First-principles data

Crystal & Symmetry & Case & Theory & Remark & Result \\
\hline
tetragonal rutile SnO2 & - & complex of a substitutional Ga impurity at the Sn site and a substitutional Ga impurity at the Sn site & HSE & - & trap level E_t − E_v (0/−1) 0.64 eV; trap depth E_c − E_t (0/−1) 2.20 eV; trap level E_t − E_v (−1/−2) 1.45 eV; trap depth E_c − E_t (−1/−2) 1.39 eV \\
BeZnGe2As4 & I-4 & Fe on Zn's site & r2SCAN with HSE06 band edges & - & trap level E_t − E_v (+1/0) 0.06 eV; trap depth E_c − E_t (+1/0) 1.25 eV; trap level E_t − E_v (0/−1) 0.79 eV; trap depth E_c − E_t (0/−1) 0.52 eV \\
monoclinic HfO2 & P21/c & S on O's site next to interstitial Li & HSE & S_O–Li_i(+5) may not be converged; a level of S_O–Li_i may be missing & trap level E_t − E_v (+5/+3) 1.32 eV; trap depth E_c − E_t (+5/+3) 4.36 eV \\
InGaZnO4 & P2/m & W on In's site next to a vacancy of Zn, an ordered alloy & HSE & - & trap level E_t − E_v (+2/+1) 0.36 eV; trap depth E_c − E_t (+2/+1) 2.63 eV; trap level E_t − E_v (+1/0) 2.75 eV; trap depth E_c − E_t (+1/0) 0.23 eV \\
La1 O12 Y7 & #15 & substitutional Zr impurity at the Y site, at (0, 0.5, 0) on the 4b Wyckoff position & DD-RSH-CAM & further charges may be stable & trap level E_t − E_v (+1/0) 5.92 eV; trap depth E_c − E_t (+1/0) 1.01 eV; trap level E_t − E_v (0/−1) 6.55 eV; trap depth E_c − E_t (0/−1) 0.38 eV \\
As1 In3 Se3 & #8 & substitutional I impurity at the Se site, site at 0.18 0 0.09, multiplicity 2, Wyckoff letter a & DD-RSH-CAM & - & trap level E_t − E_v (+1/0) 1.15 eV; trap depth E_c − E_t (+1/0) 0.01 eV \\
tetradymite-type Bi2Te2Se & - & substitutional N impurity at the Se site & r2SCAN+rVV10 with HSE06 band edges & - & trap level E_t − E_v (0/−1) 0.00 eV; trap depth E_c − E_t (0/−1) 0.70 eV \\
Al2 Ba1 Te4 & #125 & Te self-interstitial & HSE & - & trap level E_t − E_v (+2/+1) 1.23 eV; trap depth E_c − E_t (+2/+1) 1.02 eV; trap level E_t − E_v (+1/0) 1.24 eV; trap depth E_c − E_t (+1/0) 1.02 eV; trap level E_t − E_v (0/−1) 1.73 eV; trap depth E_c − E_t (0/−1) 0.52 eV \\